First-principles data

PBEsol ΔSCF on r2SCAN+rVV10 geometries run on bare W(110), N atom (in C2H6N; bonded to 2 C, and to 2 W of the surface; one of 2 alike) of reacted Sn(NMe2)4 (split into C4H12N2Sn (on W) and 2 × C2H6N (on W)), coverage 0.88 per nm² (remark: its lab check passed, but had no case like this; other products may be lower) finished: N 1s XPS peak position on a Fermi-referenced binding-energy scale calibrated with one measured line = 398.77 eV